Simulation summary

W5Ge4Si6 [Cm], +2% biaxial strain in the (001) plane, other dimensions held by DFT (PBEsol) → density of states N(E) averaged over approximately EF ± 0.4 eV 0.196 states/eV per atom, direction-averaged in-plane stress σip (positive for tension) 9.733 GPa
rhombohedral Ta2CrC2 [R-3m], in the ferromagnetic phase by DFT (PBEsol) → density of states N(E) averaged over approximately EF ± 0.4 eV 0.581 states/eV per atom, spin polarisation in the vicinity of the Fermi level 52.63 %, largest on-site spin moment 1.431 μ_B